{"compound": "Li", "space_group": "P-3m1", "system": "silver substitutional, 1 in 72", "method": "DFT-PBEsol", "substitution energy E_sub [eV]": -0.44}
{"compound": "Hf2Mo3N6Nb", "space_group": "P-62m", "method": "r2SCAN+SOC", "remark": "doubtful: it includes the strain energy of another functional's geometry", "E_mix (ref. NbMoN2 and HfMoN2, both P-6m2) [meV per atom]": -19.05}
{"compound": "AlB3Ga2N6", "space_group": "Cm", "method": "DFT-r2SCAN", "atomic volume [Å³ per atom]": 8.5}
{"compound": "S5TeW3", "space_group": "Cm", "system": "2D form, 2 layers", "method": "revPBE", "remark": "doubtful", "average electron effective mass [m0]": 0.42}
{"compound": "AsIn3PSb", "space_group": "Imm2", "system": "(010) slab, 8.9 Å film", "method": "DFT-PBE", "valence band maximum below the vacuum level [eV]": 4.70}
{"compound": "Cu2Ni", "space_group": "Immm", "method": "DFT-PBEsol", "remark": "doubtful", "DOS within ~0.2 eV of EF [states/eV per atom]": 0.567}
{"compound": "AlAsGaP", "space_group": "Cm", "system": "(010) slab, 11.8 Å film", "method": "r2SCAN+D4", "valence band maximum below the vacuum level [eV]": 5.57}
{"compound": "Al4In3LuO12", "space_group": "R3", "method": "SevenNet-l3i5 (machine-learned potential)", "B0 [GPa]": 164}
{"compound": "C4Si3Sn", "space_group": "P3m1", "system": "(11-20) slab, 8.1 Å film", "method": "DFT-HSE06", "electron affinity [eV]": 4.46}
{"compound": "Fe2Ni", "space_group": "Cmme", "method": "DFT-PBEsol", "DOS within ~0.2 eV of EF [states/eV per atom]": 1.048, "near-EF spin polarization [%]": -6.55, "largest local magnetic moment (spin contribution) [μB]": 2.460}
{"compound": "GeHfO8Ti2", "space_group": "C222", "system": "neutral oxygen vacancy (next to 1 Ge, 1 Hf and 1 Ti), 36-atom cell, from the pure elements", "method": "DFT-PBEsol", "energy of formation [eV]": 4.45}
{"compound": "Mg3O4Zn", "space_group": "R-3m", "system": "(11-20) slab, 4.5 Å film", "method": "HSE06+D3(BJ)-ATM", "electron affinity [eV]": 3.11}
{"compound": "SnSi4C5", "space_group": "R3m", "system": "neutral C interstitial, 30-atom cell", "method": "vdW-DF2", "total spin moment ms of the cell [μB]": 2, "largest local magnetic moment (spin contribution) [μB]": 0.718}
{"compound": "SnSi2Ge3", "space_group": "Cmc21", "method": "DFT-r2SCAN", "atomic volume [Å³ per atom]": 23.4}
{"compound": "TaNbAsP", "space_group": "Imm2", "system": "(010) surface, 5.1 Å film", "method": "DFT-PBEsol", "E_vac − EF [eV]": 4.47}
{"compound": "Mo4S5Se3", "space_group": "P3m1", "system": "indium atom occupying a molybdenum lattice site (site 1 of 4), 1 in 12", "method": "PBE+D3(BJ)", "remark": "doubtful: the moment doesn't fit the electron count, so bands are partly filled on this k-mesh", "calculated gap between the highest occupied and lowest unoccupied levels [eV]": 0.000}